Simulation summary

Compound & Space group & Case & Method & Result \\
\hline
In5GaSe6 & Cm & sheet, 2 layers & PBE+D3(BJ) & theoretical electronic band gap 1.04 eV \\
Sb4SeTe5 & Cm & (010) surface, 6.3 Å film & r2SCAN & work function Φ 4.42 eV \\
zinc-blende AlP & F4̄3m, no. 216 & (110) face, 17.5 Å film & HSE06@PBE & ionization potential 6.18 eV \\
Au₂CuSn₃ & P3̄m1, no. 164 & - & SevenNet-0 (machine-learned potential) & G_Hill 11.98 GPa; modulus of elasticity (Hill average) 34.06 GPa; c11 84.92 GPa; c12 69.57 GPa; c13 61.71 GPa; c33 97.10 GPa \\